Compound  Space group  Case  Functional  Remark  Result
MgCdZn2O4  Cm  -  DFT-PBEsol  -  formation energy -1.65 eV/atom
HfSeTe  P3m1  atomically thin sheet, 3 layers  PBE+D3(BJ)  doubtful  work function φ 4.84 eV
Mg4ZnO5(100) slab  C2/m  12.9 Å film  DFT-PBEsol  -  average nearest-neighbour interatomic distance 1.999 Å; height difference between the highest and lowest nuclei in the film 11.92 Å; shortest interatomic distance d_min 1.866 Å
NaAgSc2TeSe3  Pmmm  -  PET-MAD-S 1.6 (machine-learned potential)  -  V/N 22.9 A^3/atom